Crystal, Space group, Case, Method, Remark, Result
zinc-blende gallium monoarsenide, -, Ca at the Ga position (Ca_{Ga}), HSE, a lower state may be missing; not checked against measurements, lowest stable charge -1 e
cyclo[C(CH2CH3)CH2CH2CHCHCH] adsorbed on Ru(10-11), -, -, detailed balance with unit sticking on r2SCAN+rVV10//rev-vdW-DF2, the same calculation in rev-vdW-DF2 missed its lab check on binding energies, log10 of the desorption rate constant in s⁻¹ (200 °C) -16.8; log10 of the desorption rate constant in s⁻¹ (300 °C) -10.6; log10 of the desorption rate constant in s⁻¹ (400 °C) -6.3
free-standing (111) slab of polar orthorhombic (Pca21) ZrO2 with 5 cation layers, -, "polarization axis c, +1.5% applied biaxial strain, 1 OH⁻ bound to the positively poled surface and as many H⁺ to the negatively poled one per 47 Å² cell", r2SCAN on r2SCAN+rVV10 geometries, not checked against measurements, "surface energy (mean of both faces, relative to the equally strained crystal and free H2O at 0 K) 1.04 J/m2; energy relative to the bulk monoclinic (P21/c) phase without strain and free H2O at 0 K 368.3 meV per cation; energy of the equally strained crystal that it was cut from relative to the bulk monoclinic (P21/c) phase without strain 60.7 meV per cation; energy change from the bare film (per pair of charges put on the faces, taking up H2O, negative if favorable) -1.987 eV"
bare Nb(110), -, "etch step HBr(g) → Br (on 4 Nb) + H (on 3 Nb) (HBr breaking its H-Br bond), 1.23 nm² cell", r2SCAN+rVV10, not checked against measurements; no saddle was found, activation barrier (from the start of the path) 0.00 eV
indium monophosphide (InP), F-43m, "Si substituting for In at the In core of a 30° Shockley partial, Burgers vector 1/6⟨112⟩, line along ⟨110⟩, glide plane (111), core structure: glide set, with its core atoms paired along the line, one defect per 16.7 Å of line", r²SCAN, -, "distance from Si to its nearest atom (in the bulk, charge +1) 2.31 Å; Löwdin charge of Si (in the bulk, charge +1) 0.48 e"
α-cristobalite SiO2(101) with 4.9 single silanols per nm², -, "etch step (*O)3Sn(OH) + HCl(g) → (*O)3SnCl + H2O(g) (HCl replacing OH; Sn in place of the reacting Si atom), 1.63 nm² cell", HSE06-D3(BJ)//r2SCAN+rVV10 with a CCSD(T) cluster correction, r2SCAN+rVV10 missed its lab check on barriers; a higher saddle may lie on the way; the saddle covers only a later part of the step; the saddle covers only part of the step, reverse barrier (from the adsorbed products) 0.25 eV
amorphous InGaZnO4 (cooled at 3 K/ps), -, "O atom (bonded to 1 In and 3 Zn; 3.21 Å from the defect) at an O vacancy holding two H (charge +2; as one H on metal and a hydroxyl; the missing O was bonded to 3 In and 1 Zn; nearest metals In at 2.1 Å, In at 2.1 Å, In at 2.6 Å, Zn at 2.7 Å and Ga at 3.2 Å)", LAK on r2SCAN geometries, such values missed their lab check; a learned potential made the glass, quadrupole coupling C_Q of ¹⁷O -2.81 MHz
diamond cubic elemental silicon, -, "Se-O pair (Se_{Si}–O_{i}), total magnetic moment 0 μB for q = +2 and 1 μB for q = +1", HSE, such values missed their lab check, emission width at 0 K (electron capture at charge +2) 0.08 eV; emission width at 0 K (hole capture at charge +1) 0.08 eV
the reaction CuH* + H* → Cu* + H2* on Cu(111), -, -, harmonic transition-state theory on optB88-vdW//rev-vdW-DF2, the same calculation in rev-vdW-DF2 missed its lab check on barriers, "log10 of the forward rate constant in s⁻¹ (200 °C, per site at unit coverages) 6.3; log10 of the forward rate constant in s⁻¹ (300 °C, per site at unit coverages) 7.6; log10 of the forward rate constant in s⁻¹ (400 °C, per site at unit coverages) 8.5; log10 of the backward rate constant in s⁻¹ (300 °C, per site at unit coverages) 4.3"
hydroxylated (-111) face of monoclinic-phase HfO2 bearing 2.3 terminal and 2.3 bridging OH groups per square nanometer, -, "Hf atom (in H2HfO2; bonded to 2 O, and to 2 O of the surface) of the adsorbed product of the step O-H* + O-Hf(OH)3* → (O)2Hf(OH)2* + H2O (earlier: HfCl4 binds at O-H and loses Cl as HCl, then H2O replaces the grafted group's Cl with OH, releasing HCl (three times)), surface coverage 0.76 nm⁻²", r2SCAN ΔSCF on r2SCAN+rVV10 geometries, "its lab check passed, but had no case like this; the product may have lower forms; less sure for a transition metal in a compound", core-level Hf 4f7/2 binding-energy shift (relative to the substrate's own line) 0.29 eV; initial-state part of the Hf 4f7/2 shift (relative to the substrate's own line) -0.25 eV; final-state (screening) part of the Hf 4f7/2 shift (relative to the substrate's own line) 0.54 eV
one H2 molecule on free-standing pristine monolayer 1H-MoSe2, -, -, HSE06-D3(BJ) on r2SCAN+rVV10 geometries, r2SCAN+rVV10 missed its lab check on the few such cases measured, "adsorption energy (in its physisorption well, negative if bound) -0.059 eV"
(0001)-oriented α-Al2O3 with a hydroxylated surface (15.3 bridging OH sites/nm²), -, "band of the rock of CH3 bonded to Si (the 3rd highest in wavenumber of 3 such; one mode per cell) at the reacting site after the step O-H* + SiMe3Cl → O-SiMe3* + HCl, 1.4 nm² supercell", r2SCAN+rVV10, such values missed their lab check in r2SCAN+rVV10; the product may have lower forms, harmonic wavenumber 663 cm-1; harmonic wavenumber with D in place of H 499 cm-1